* Ba6AgS5 (P-3m1): PBEsol modulus of rigidity (G) 19 GPa, modulus of elasticity in tension 49 GPa
* ordered Sn0.1Si0.9 (P-1): r2SCAN+rVV10 modulus of rigidity (G) 62 GPa, modulus of elasticity in tension 151 GPa
* Cd3I5 (C2/m): DD-RSH-CAM with spin-orbit coupling calculated band gap 3.4 eV
* LiBe2BO4 (Pnma): r2SCAN modulus of rigidity (G) 136 GPa, modulus of elasticity in tension 332 GPa
* Hf3SnO8 (P2): HSE06 calculated Eg (direct) 5.63 eV, calculated electronic band gap Eg with SOC included 5.51 eV
* SrIr3Te6 (P-31m): r2SCAN mean atomic volume 30 Å³ per atom
* β1-Cu3Al: r2SCAN mean atomic volume 12 Å³ per atom
* GaRhO3 (C2/m): HSE06 calculated band gap 3.0 eV